Computed values

AlIn₅P₆ (Pm, monoclinic) / PET-MAD-S 1.6 (machine-learned potential) / shear modulus (Hill average): 32.37 GPa / Young's modulus (Hill average): 83.61 GPa / Poisson's ratio (Hill average): 0.291 / Vickers hardness (empirical estimate): 4.888 GPa / longitudinal speed of sound in a polycrystal: 5.001 km/s / transverse speed of sound in a polycrystal: 2.714 km/s
Y8C2BiPb3 (Amm2) / PET-OMat-S (machine-learned potential) / shear modulus (Hill average): 35.11 GPa / Young's modulus (Hill average): 88.95 GPa / Poisson's ratio (Hill average): 0.267 / longitudinal speed of sound in a polycrystal: 3.985 km/s / transverse speed of sound in a polycrystal: 2.248 km/s / elastic Debye temperature: 249.0 K
Bi2CF2 (P-3m1) / DFT (PBEsol) / shear modulus (Hill average): 30.88 GPa / Young's modulus (Hill average): 80.26 GPa / elastic constant C11: 138.8 GPa / elastic constant C12: 77.70 GPa / elastic constant C13: 47.70 GPa / elastic constant C33: 59.46 GPa
HfZnO₃ (R3c, rhombohedral) / PET-OMat-S (machine-learned potential) / shear modulus (Hill average): 77.54 GPa / Young's modulus (Hill average): 199.7 GPa / elastic constant C11: 276.3 GPa / elastic constant C12: 114.6 GPa / elastic constant C13: 100.6 GPa / elastic constant C33: 235.4 GPa
BiSc₃S₂ (Immm, orthorhombic) / PET-OMAD-S (machine-learned potential) / shear modulus (Hill average): 44.84 GPa / Young's modulus (Hill average): 115.1 GPa / Poisson's ratio (Hill average): 0.284 / longitudinal speed of sound in a polycrystal: 5.139 km/s / transverse speed of sound in a polycrystal: 2.824 km/s / elastic Debye temperature: 344.8 K
ZrTa6C7 (C2/m) / PET-MAD-S 1.6 (machine-learned potential) / shear modulus (Hill average): 146.8 GPa / Young's modulus (Hill average): 368.7 GPa / Poisson's ratio (Hill average): 0.256 / longitudinal speed of sound in a polycrystal: 5.830 km/s / transverse speed of sound in a polycrystal: 3.339 km/s / elastic Debye temperature: 491.2 K
AlNaSiTe₄ (I4̄, tetragonal) / SevenNet-l3i5 (machine-learned potential) / shear modulus (Hill average): 4.40 GPa / Young's modulus (Hill average): 12.15 GPa / elastic constant C11: 29.20 GPa / elastic constant C12: 10.57 GPa / elastic constant C13: 14.60 GPa / elastic constant C33: 18.03 GPa
Cu₂V₃Ta (P1̄, triclinic) / PET-OMAD-S (machine-learned potential) / shear modulus (Hill average): 51.77 GPa / Young's modulus (Hill average): 140.9 GPa / highest zone-centre vibration of the computed cell: 295.1 cm⁻¹ / energy relative to the Amm2 order: 2.257 meV/atom / Poisson's ratio (Hill average): 0.361 / longitudinal speed of sound in a polycrystal: 4.974 km/s
Sr4CaCd (P4/mmm) / PET-OMAD-S (machine-learned potential) / shear modulus (Hill average): 10.08 GPa / Young's modulus (Hill average): 24.89 GPa / elastic constant C11: 32.25 GPa / elastic constant C12: 5.25 GPa / elastic constant C13: 11.33 GPa / elastic constant C33: 21.14 GPa
Au2PdIn (I4/mmm) / SevenNet-l3i5 (machine-learned potential) / shear modulus (Hill average): 14.59 GPa / Young's modulus (Hill average): 42.10 GPa / elastic constant C11: 143.2 GPa / elastic constant C12: 126.4 GPa / elastic constant C13: 108.8 GPa / elastic constant C33: 139.4 GPa
AlPd₆Mg (P4/mmm, tetragonal) / PET-OMAD-S (machine-learned potential) / shear modulus (Hill average): 41.09 GPa / Young's modulus (Hill average): 113.2 GPa / elastic constant C11: 173.1 GPa / elastic constant C12: 139.8 GPa / elastic constant C13: 145.0 GPa / elastic constant C33: 177.4 GPa
SrRuTeO6 (P312) / N12 / shear modulus (Hill average): 46.29 GPa / Young's modulus (Hill average): 120.7 GPa / elastic constant C11: 223.8 GPa / elastic constant C12: 114.7 GPa / elastic constant C13: 55.86 GPa / elastic constant C33: 109.2 GPa
ZrPt2Ga (P42/mmc) / SevenNet-0 (machine-learned potential) / shear modulus (Hill average): 28.83 GPa / Young's modulus (Hill average): 82.14 GPa / elastic constant C11: 207.2 GPa / elastic constant C12: 185.0 GPa / elastic constant C13: 146.2 GPa / elastic constant C33: 263.4 GPa
La₂CaO₄ (Fd3̄m, cubic) / MACE-MPA-0 (machine-learned potential) / shear modulus (Hill average): 38.96 GPa / Young's modulus (Hill average): 101.3 GPa / elastic constant C11: 128.1 GPa / elastic constant C12: 62.89 GPa / elastic constant C44: 43.90 GPa / Poisson's ratio (Hill average): 0.300
ordered PbCd₀.₅Zn₀.₅OS (P3m1, trigonal) / r²SCAN+rVV10 / shear modulus (Hill average): 24.20 GPa / Young's modulus (Hill average): 65.23 GPa / elastic constant C11: 105.5 GPa / elastic constant C12: 57.24 GPa / elastic constant C13: 54.07 GPa
In2GaPAs2 (I-4m2) / DFT-LDA / shear modulus (Hill average): 34.60 GPa / Young's modulus (Hill average): 88.52 GPa / elastic constant C11: 119.0 GPa / elastic constant C12: 29.15 GPa / elastic constant C13: 51.48 GPa / elastic constant C33: 99.62 GPa
In₃MgRh (Pm3̄m, cubic) / PET-OMat-S (machine-learned potential) / shear modulus (Hill average): 14.37 GPa / Young's modulus (Hill average): 39.50 GPa / elastic constant C11: 132.0 GPa / elastic constant C12: 12.52 GPa / elastic constant C44: 2.18 GPa / Poisson's ratio (Hill average): 0.374
HgGa2Te2Se2 (P1) / SevenNet-l3i5 (machine-learned potential) / shear modulus (Hill average): 13.89 GPa / Young's modulus (Hill average): 35.52 GPa / Poisson's ratio (Hill average): 0.279 / longitudinal speed of sound in a polycrystal: 2.787 km/s / transverse speed of sound in a polycrystal: 1.544 km/s / elastic Debye temperature: 163.6 K
PdRb₂H₆ (Fm3̄m, cubic) / SOGGA / shear modulus (Hill average): 7.36 GPa / Young's modulus (Hill average): 19.01 GPa / elastic constant C11: 24.82 GPa / elastic constant C12: 10.45 GPa / elastic constant C44: 7.47 GPa
RuLi₄O₄ (I4/m, tetragonal) / SevenNet-l3i5 (machine-learned potential) / shear modulus (Hill average): 27.47 GPa / Young's modulus (Hill average): 72.50 GPa / elastic constant C11: 107.0 GPa / elastic constant C12: 62.27 GPa / elastic constant C13: 52.73 GPa / elastic constant C33: 72.17 GPa
CdZn₂CuMg₃Si₂ (Amm2, orthorhombic) / PET-MAD-S 1.6 (machine-learned potential) / shear modulus (Hill average): 30.40 GPa / Young's modulus (Hill average): 80.07 GPa / Poisson's ratio (Hill average): 0.317 / longitudinal speed of sound in a polycrystal: 4.906 km/s / transverse speed of sound in a polycrystal: 2.540 km/s / elastic Debye temperature: 328.8 K
SnMgC₂N₄ (R3̄m, rhombohedral) / DFT (PBEsol) / shear modulus (Hill average): 19.32 GPa / Young's modulus (Hill average): 53.45 GPa / elastic constant C11: 80.54 GPa / elastic constant C12: 48.33 GPa / elastic constant C13: 72.17 GPa
AgBiS (P1) / DFT (PBEsol) / shear modulus (Hill average): 11.04 GPa / Young's modulus (Hill average): 30.68 GPa / Poisson's ratio (Hill average): 0.390 / longitudinal speed of sound in a polycrystal: 2.807 km/s / transverse speed of sound in a polycrystal: 1.191 km/s / elastic Debye temperature: 137.4 K
Al₂Ga₃In₂P₇ (R3m, rhombohedral) / MACE-MPA-0 (machine-learned potential) / shear modulus (Hill average): 38.33 GPa / Young's modulus (Hill average): 98.91 GPa / elastic constant C11: 135.7 GPa / elastic constant C12: 53.91 GPa / elastic constant C13: 45.24 GPa / elastic constant C33: 147.0 GPa